Calculated properties

compound  space group  functional  remark  E<sub>f</sub> [eV/atom]  measured
Hf<sub>2</sub>ZrCN<sub>2</sub>  Imm2  LDA  doubtful: it includes the strain energy of another functional's geometry  -1.8  -
Ba<sub>4</sub>N<sub>2</sub>HI  R-3m  vdW-DF3-opt2  -  -1.0  -
Fe-Pd-Pt compound Fe<sub>4</sub>PdPt<sub>3</sub>  C222  SevenNet-l3i5 (machine-learned potential)  -  -0.2  -
W-Ru compound W<sub>5</sub>Ru<sub>3</sub>  Cmmm  r2SCAN  -  0.1  -
SrBe2P2  I4/mmm  SOGGA11  -  -0.9  -
Rb<sub>3</sub>KBrCl<sub>3</sub>F<sub>4</sub>  Amm2  LDA  doubtful: it includes the strain energy of another functional's geometry  -2.1  -
Zr-Ta compound ZrTa<sub>2</sub>  Fd-3m  SCAN  -  0.0  -
Ga<sub>2</sub>Al<sub>2</sub>P<sub>2</sub>AsSb  Pmm2  PBEsol+D3(BJ)-ATM+SOC  -  -0.3  -
Cu2InAlSSe3  P1  PBEsol+D3(BJ)  doubtful: it includes the strain energy of another functional's geometry  -0.5  -
ordered AlP<sub>0.8</sub>As<sub>0.2</sub>  I-4m2  WC  doubtful: it includes the strain energy of another functional's geometry  -0.6  -
Sc-Au-Cu compound Sc<sub>2</sub>AuCu  Fm-3m  HSE06  -  -0.6  -
GeO2  Pna21  r²SCAN+D3(BJ)  doubtful: it includes the strain energy of another functional's geometry  -1.7  GeO2 (hexagonal, P3121): formation enthalpy -551 kJ/mol, or -1.904 eV/atom (298 K)
CdGePBi  I212121  LDA  -  0.1  -
SnYLa<sub>5</sub>SiC<sub>2</sub>  Immm  PET-MAD-S 1.6 (machine-learned potential)  -  -0.5  -
Au-Ni-Ag-In compound Au<sub>2</sub>Ni<sub>3</sub>AgIn<sub>2</sub>  C222  vdW-DF2  -  0.1  -
GaBNAs  P-6m2  rev-vdW-DF2  -  0.1  -
Cu-Ir-Ag compound Cu<sub>2</sub>IrAg  Pmmm  r2SCAN  -  0.2  -
TiMoHfC3  P3m1  HSE06  -  -0.1  -
HfZnS<sub>2</sub>O  Cc  PBEsol  -  -1.6  -
calcium molybdenum boride (CaMoB<sub>4</sub>)  P6/mmm  WC  -  -0.4  -
W-Mo-Cr compound WMo<sub>2</sub>Cr  F-43m  LDA  -  0.1  -
Cu-Ta compound Cu<sub>2</sub>Ta<sub>3</sub>  P-3m1  LAK  -  0.5  -
CuGeP<sub>2</sub>  I-42d  SCAN  doubtful: it includes the strain energy of another functional's geometry  -0.1  -
zirconium oxide (Zr<sub>2</sub>O)  P-3m1  mBEEF  -  -1.9  -
potassium aluminum indium telluride (K<sub>2</sub>AlInTe<sub>4</sub>)  I-42m  r2SCAN  -  -0.9  -
Ti-Al compound Ti<sub>4</sub>Al<sub>3</sub>  P6/mmm  RPA@r²SCAN  -  -0.3  -
ordered WS<sub>0.25</sub>Se<sub>1.75</sub>  P3m1  r²SCAN+rVV10  -  -0.4  -
Cd<sub>4</sub>MgSSe<sub>4</sub>  R3m  LDA  -  -0.7  -
Y-Pt-Cu-Al compound Y<sub>3</sub>Pt<sub>2</sub>CuAl<sub>3</sub>  P-62m  TM  doubtful: it includes the strain energy of another functional's geometry  -0.8  -
GaSbTe<sub>3</sub>  P2<sub>1</sub>/m  PBEsol  -  -0.1  -
silver manganese aluminum oxide (AgMn<sub>2</sub>AlO<sub>4</sub>)  I-42m  r2SCAN  not the ground state  -2.0  -
Mo-Cu compound MoCu  Pmma  HSE06  -  0.3  -